Task: estimate the GGA-PBEsol result for ScZr3C (Pm-3m, no. 221) (with the lattice vectors of ScZr3O) (remark: doubtful).
Answer: DOS within ~0.2 eV of EF 0.930 states/eV per atom

Task: estimate the HSE result for HfTi3Mo2Pt2 (I4mm) (+2.4% biaxial strain in the (110) plane).
Answer: DOS within ~0.2 eV of EF 0.460 states/eV per atom, elastic strain energy 13.31 meV atom⁻¹ and avg. in-plane stress (+ = tension) 6.485 GPa

Task: estimate the GGA-PBEsol result for Zn2NiSi (P63/mmc).
Answer: DOS within ~0.2 eV of EF 0.287 states/eV per atom, G_VRH 53.16 GPa, Young's modulus E in the Hill approximation 141.4 GPa, C11 267.8 GPa, C12 133.1 GPa and C13 57.96 GPa

Task: estimate the HSE result for TaNbN (P-3m1).
Answer: DOS within ~0.2 eV of EF 0.390 states/eV per atom

Task: estimate the r²SCAN+rVV10 result for HfGeS (P4/nmm, no. 129).
Answer: DOS within ~0.2 eV of EF 0.158 states/eV per atom

Task: estimate the rev-vdW-DF2 result for Ir2Ni2GeSi (P4mm, no. 99).
Answer: DOS within ~0.2 eV of EF 0.884 states/eV per atom

Task: estimate the rVV10 result for CaMgZn2Al (I-4m2, no. 119).
Answer: DOS within ~0.2 eV of EF 0.507 states/eV per atom

Task: estimate the LDA (VWN) result for CuSn2 (C2/m).
Answer: DOS within ~0.2 eV of EF 0.367 states/eV per atom

Q: What does GAM give for Sc3Pt2Sn3 (P-62m)?
A: The DOS within ~0.2 eV of EF is 0.540 states/eV per atom.

Task: estimate the GGA-PBEsol result for Mn6AlGaN2 (Fm-3m, no. 225).
Answer: DOS within ~0.2 eV of EF 0.652 states/eV per atom, spin polarization near EF -28.81 %, G_VRH 155.5 GPa, Young's modulus E in the Hill approximation 389.3 GPa, C11 521.7 GPa and C12 130.4 GPa

Q: What does rVV10 give for ZrMoS4 (R3m, no. 160)?
A: The DOS within ~0.2 eV of EF is 0.339 states/eV per atom, the G_VRH is 23.72 GPa, the Young's modulus E in the Hill approximation is 61.39 GPa, the C11 is 151.4 GPa, the C12 is 66.34 GPa and the C13 is 12.16 GPa.

Q: What does GGA-PBEsol give for Al3B2NAs4 (R3m)?
A: The DOS within ~0.2 eV of EF is 0.140 states/eV per atom.

Task: estimate the HSE result for Ir2Si (Fm-3m).
Answer: DOS within ~0.2 eV of EF 0.591 states/eV per atom, mean carrier speed at the Fermi energy 8.312 10⁵ m/s, G_VRH 50.56 GPa, Young's modulus E in the Hill approximation 143.1 GPa, Poisson's ratio (Hill) 0.415 and aggregate compressional wave velocity VP 4.724 km s⁻¹

Task: estimate the OFR2 result for NbVCu2Ge4 (P4mm).
Answer: DOS within ~0.2 eV of EF 0.287 states/eV per atom

Q: What does WC give for Cd4LaY (F-43m, no. 216)?
A: The DOS within ~0.2 eV of EF is 0.829 states/eV per atom.

Task: estimate the OFR2 result for B27-TiB.
Answer: DOS within ~0.2 eV of EF 0.482 states/eV per atom

Task: estimate the r²SCAN result for Ga3AlPSb3 (R3m).
Answer: DOS within ~0.2 eV of EF 0.031 states/eV per atom

Q: What does HSE give for SnGePAs (R3m, no. 160)?
A: The DOS within ~0.2 eV of EF is 0.316 states/eV per atom and the mean carrier speed at the Fermi energy is 8.455 10⁵ m/s.

Q: What does rSCAN give for B2 CoAl (Pm-3m, no. 221) ([110]–[001] shear strain: +3.6%)?
A: The DOS within ~0.2 eV of EF is 0.405 states/eV per atom, the mean carrier speed at the Fermi energy is 3.105 10⁵ m/s, the elastic strain energy is 7.792 meV atom⁻¹ and the τ_shear is 5.748 GPa.

Q: What does HSE give for CoPd7 (Fm-3m, no. 225) (remark: doubtful)?
A: The DOS within ~0.2 eV of EF is 0.485 states/eV per atom.

Task: estimate the r²SCAN result for Au2AgGa (P4/mmm, no. 123).
Answer: DOS within ~0.2 eV of EF 0.331 states/eV per atom, mean carrier speed at the Fermi energy 10.47 10⁵ m/s, unscreened plasma energy averaged over polarisation directions 8.318 eV, in-plane Drude plasma frequency 8.610 eV, unscreened plasma frequency along c 7.701 eV and direction-averaged ρλ 8.601 10⁻¹⁶ Ω m²

Q: What does TM give for VPd2Au (P4/mmm, no. 123) (uniaxial strain ε = -1.5% along [100])?
A: The DOS within ~0.2 eV of EF is 0.858 states/eV per atom, the mean carrier speed at the Fermi energy is 4.227 10⁵ m/s and the uniaxial stress σ (positive in tension) is -4.212 GPa.

Task: estimate the r²SCAN result for TaTiSi2C4 (P3m1, no. 156).
Answer: DOS within ~0.2 eV of EF 0.279 states/eV per atom

Task: estimate the WC result for Sc3C2 (R-3m, no. 166).
Answer: DOS within ~0.2 eV of EF 0.350 states/eV per atom

Q: What does revTPSS give for Zr2CuH2 (I4/mmm, no. 139) (with the lattice vectors of Zr2PdH2)?
A: The DOS within ~0.2 eV of EF is 0.702 states/eV per atom.

Q: What does DFT-LDA give for MnPd2Cu (Fm-3m, no. 225)?
A: The DOS within ~0.2 eV of EF is 0.282 states/eV per atom, the mean carrier speed at the Fermi energy is 5.984 10⁵ m/s, the spin polarization near EF is 10.68 % and the largest local magnetic moment (spin contribution) is 3.778 μ_B.

Task: estimate the GGA-PBEsol result for CaCu2Al3 (P6/mmm).
Answer: DOS within ~0.2 eV of EF 0.272 states/eV per atom, G_VRH 64.10 GPa, Young's modulus E in the Hill approximation 154.8 GPa, C11 157.9 GPa, C12 43.86 GPa and C13 48.50 GPa

Q: What does HSEsol give for Ca3AgMg2 (P4/mmm, no. 123)?
A: The DOS within ~0.2 eV of EF is 0.708 states/eV per atom.

Q: What does r²SCAN+rVV10 give for Ti3S2Se4 (P-3m1, no. 164)?
A: The DOS within ~0.2 eV of EF is 0.234 states/eV per atom.

Q: What does vdW-DF-cx give for RuPt (P4/mmm, no. 123) ([100]–[001] shear strain: +6.75%)?
A: The DOS within ~0.2 eV of EF is 1.427 states/eV per atom, the mean carrier speed at the Fermi energy is 4.680 10⁵ m/s, the elastic strain energy is 43.21 meV atom⁻¹ and the τ_shear is 14.22 GPa.

Task: estimate the GGA-PBEsol result for YPt4CuGa2 (P4/mmm, no. 123).
Answer: DOS within ~0.2 eV of EF 0.377 states/eV per atom, G_VRH 56.97 GPa, Young's modulus E in the Hill approximation 154.6 GPa, C11 235.8 GPa, C12 156.3 GPa and C13 145.1 GPa

Task: estimate the GGA-PBEsol result for YNi2Si2 (I4/mmm).
Answer: DOS within ~0.2 eV of EF 0.620 states/eV per atom